First-principles data

When TiCoPt (Cmcm, no. 63) is calculated with r²SCAN, the C11 is 265 GPa, the C12 is 166 GPa, the C13 is 148 GPa, the C22 is 262 GPa, the C23 is 151 GPa and the C33 is 258 GPa.

We ran r²SCAN on TaNbMnB4 (Imm2) and found that its C44 is 207 GPa, its C55 is 200 GPa and its C66 is 251 GPa.

We ran r²SCAN+U on BiMnTeO₆ (P2₁/c, no. 14) and found that its C46 is -18.6 GPa.

We ran r²SCAN on Nb12MoO33 (P1) and found that its C11 is 293 GPa, its C12 is 128 GPa, its C13 is 112 GPa, its C22 is 296 GPa, its C23 is 79.7 GPa and its C33 is 302 GPa.